Simulation summary

amorphous InGa3Zn2O8 with an amorphous HfO2 overlayer, mean line of the regular O atoms inside the amorphous HfO2 in a stack by PBEsol ΔSCF on HSE06 geometries (remark: one small model of the interface; includes this model's interface dipole) => O 1s binding energy shift relative to the average inside the amorphous InGa3Zn2O8 -0.74 eV
conversion of surface-bound cyclo[C(CH)CHCHCHCH] to cyclo[C(C)CHCHCHCH] by O adatoms, with OH* as co-product, on Rh(111) by optB88-vdW//rev-vdW-DF2 (remark: the same calculation in rev-vdW-DF2 missed its lab check) => Ea relative to separately adsorbed reactants 1.42 eV
wurtzite aluminium nitride (P63mc), vanadium at the aluminum position, defects of charge +2 at 1×10²⁰ cm⁻³, no scattering by free electrons or holes, mean over crystal directions by PBEsol (partly with r2SCAN force constants) + T-matrix and Boltzmann transport (remark: the same calculation in r2SCAN missed its lab check on dopants that give free carriers; the defect's scattering is probably a little low) => kL (T = 200 K) 310 W m-1 K-1, kL (T = 400 K) 142 W m-1 K-1, kL (T = 600 K) 94.2 W m-1 K-1
monoclinic indium gallium zinc oxide (P2/m), yttrium at the gallium position, row-ordered Ga/Zn, charge state 0 by DFT (r2SCAN) (remark: such values missed their lab check) => initial-state EB(defective) − EB(pristine) for O 1s, averaged over 3 atoms 2.1 Å from the defect center -0.33 eV, O 1s EB(defective) − EB(pristine) in the initial-state picture for an atom 2.2 Å from the defect centre -0.22 eV, O 1s EB(defective) − EB(pristine) in the initial-state picture for an atom 2.3 Å from the defect centre -0.11 eV, initial-state EB(defective) − EB(pristine) for O 1s, averaged over 4 atoms 4.0 Å from the defect center -0.14 eV
the reaction SiH2N(C(CH3)(NCH3))(CH3)* → SiHN(C(CH3)(NCH3))(CH3)* + H* on Ni-terminated δ-Ni2Si(100) (axes b < a < c) by rev-vdW-DF2 (remark: this method missed its lab check) => Ea from the adsorbed reactant 0.33 eV
a-InZnO (In:Zn = 1:5), Zn atom (bonded to 4 O; 3.61 Å from the defect) at an O vacancy holding one H (charge +1; as H on metal; the missing O was bonded to 4 Zn; nearest metals Zn at 2.0 Å, Zn at 2.1 Å, Zn at 2.2 Å, Zn at 2.6 Å and Zn at 3.6 Å) by LAK on r2SCAN geometries (remark: such values missed their lab check; a learned potential made the glass; includes a lasting rearrangement of the glass) => C_Q(⁶⁷Zn) 23.9 MHz
C15 Al2Sc (Fd-3m), r2SCAN structure by HSE06 + Boltzmann transport with a constant relaxation time (remark: the same calculation in r2SCAN missed its lab check on Hall coefficients for a constant mean free path) => low-field Hall coefficient R0 at T = 295 K 4.00 ×10⁻¹⁰ m³/C
amorphous In-Ga-Zn oxide (In:Ga:Zn = 1:3:2), O atom (bonded to 2 Ga and 2 Zn; 2.99 Å from the defect) at an O vacancy holding one H (charge -1; as H on metal; the missing O was bonded to 1 In, 1 Ga and 1 Zn; nearest metals Zn at 1.5 Å, Ga at 1.6 Å, In at 2.4 Å, Ga at 3.1 Å and Zn at 3.3 Å) by LAK on r2SCAN geometries (remark: such values missed their lab check; a learned potential made the glass; the structure isn't a minimum in HSE06; metals trap two of the electrons, and in HSE06 such forms are almost never as stable as charge +1) => ¹⁷O C_Q -1.73 MHz
N on O's site in amorphous In-Zn oxide (In:Zn = 1:1), Fermi level at the conduction band minimum, against ½N2 and ½O2 by HSE06 (relaxed in HSE06) (remark: a learned potential made the glass; not checked against measurements, and a related check on crystals missed) => root-mean-square deviation of the formation energy from its site average, charge +1 0.41 eV, root-mean-square deviation of the formation energy from its site average, charge 0 0.26 eV
isolated system of one neutral neon atom and one neutral platinum atom, lowest state found, φ defined by V(r) = (Z_1Z_2e²/4πε_0r)φ(r) by scalar-relativistic r2SCAN (remark: not checked against measurements) => ratio of the interatomic potential to the unscreened nuclear Coulomb repulsion at 0.25 Å 0.166, ratio of the interatomic potential to the unscreened nuclear Coulomb repulsion at 0.3 Å 0.128, ratio of the interatomic potential to the unscreened nuclear Coulomb repulsion at 0.35 Å 0.0997, ratio of the interatomic potential to the unscreened nuclear Coulomb repulsion at 0.4 Å 0.0794, ratio of the interatomic potential to the unscreened nuclear Coulomb repulsion at 0.45 Å 0.0640, ratio of the interatomic potential to the unscreened nuclear Coulomb repulsion at 0.5 Å 0.0517
Pca2₁ HfO2 with 12.5% La on cation sites, compensated by vacancies on 3.12% of O sites, (001) film with εxx = εyy = 0% in the film plane, one quasirandom Hf28La4O62 supercell, monodomain, index 1 for the long axis, index 3 for the polarization direction relative to fluorite by DFT-PBEsol (remark: not checked against measurements) => second-order elastic constant C44 73 GPa, second-order elastic constant C55 61 GPa, second-order elastic constant C66 80 GPa
Ir(111) with a quarter monolayer of O adsorbed at fcc hollows in a (2×2) pattern, surface O atom (bonded to 3 Ir, and to Hf of the adsorbate; 0.1 Å above the adsorbate-free surface's top heavy atom) beside intact adsorbed HfCl4, adsorption density 0.98 nm⁻² by RPBE ΔSCF on r2SCAN+rVV10 geometries (remark: its lab check passed, but had no case like this) => binding energy of the O 1s photoemission line (zero at the Fermi level, calibrated using one measured line) 530.54 eV